Calculated properties

CrZn3Se4 (P-43m, no. 215), no spin by WC -> calculated band gap 0.0 eV
RbCrTeO6 (P312, no. 149), at 5 GPa by hybrid DFT (HSE06) -> calculated band gap 2.5 eV
Bi2YInO6 (Pc, no. 7), +2.4% biaxial strain in the (001) plane, other dimensions held by DFT (r2SCAN) -> calculated band gap 3.4 eV
Zr3Pt2Si4 (C2/m) by hybrid DFT (HSE06) -> calculated band gap 0.0 eV
MnS6F2 (C2/m, no. 12), no spin by rev-vdW-DF2 -> calculated band gap 0.0 eV
Hg3STe2 (C2), C2 order with 38% unlike pairs by r2SCAN+D4 -> calculated band gap 1.2 eV
Pd5Cu3 (P4/mmm), on the lattice of Au5Cu3 by HSEsol -> calculated band gap 0.0 eV
BaCaGeS4 (P21/m, no. 11), -3% uniaxial strain along [100] by N12-SX -> calculated band gap 3.7 eV
TiSn2S3Se3 (R3, no. 146), +2% uniaxial strain along [11-20] by HSE06+D3 -> calculated band gap 0.7 eV
Na2HfF6 (Immm, no. 71) by LDA+U -> calculated band gap 6.4 eV
CdInAsS (R3m) by SOGGA (remark: doubtful: the gap is so narrow that the bands may be crossed or inverted) -> calculated band gap 0.1 eV
K4LiCuAsP (Cm) by LC-ωPBE -> calculated band gap 6.0 eV
FrAgSnCl2F4 (C2, no. 5), +0.8% biaxial strain in the (001) plane by hybrid DFT (HSE06) -> calculated band gap 4.4 eV
S (C2221, no. 20) by QSGW -> calculated band gap 3.3 eV; vs observed: S (Fddd): band gap 2.5 eV
ReNi4 (I4/m, no. 87) by LDA+SOC -> calculated band gap 0.0 eV
Mn2CoMg (F-43m, no. 216) by r2SCAN+rVV10 (remark: not the ground state) -> calculated band gap 0.0 eV
Mg2SnTe3 (P-3m1, no. 164) by DFT (LDA) -> calculated band gap 0.0 eV
TaMo8 (I4/mmm, no. 139), +1.5% biaxial strain in the (100) plane, other dimensions held by DFT-PBEsol -> calculated band gap 0.0 eV
TiPt2S6 (P-31m) by r2SCAN+rVV10 -> calculated band gap 0.9 eV
LaCdPS (R-3m) by HSE12 -> calculated band gap 1.6 eV
LaInO3 (Pnma, no. 62), on the lattice of LaMnO3 by hybrid DFT (HSE06) -> calculated band gap 5.6 eV
CuGa2Te4 (C2, no. 5) by hybrid DFT (HSE06) -> calculated band gap 0.0 eV
Li2Pb2Se3 (C2/m, no. 12) by sX-LDA -> calculated band gap 0.6 eV
Ba3Mg6Pt3Ag2Au (Fmm2), +1.5% biaxial strain in the (010) plane by HSE12s -> calculated band gap 0.0 eV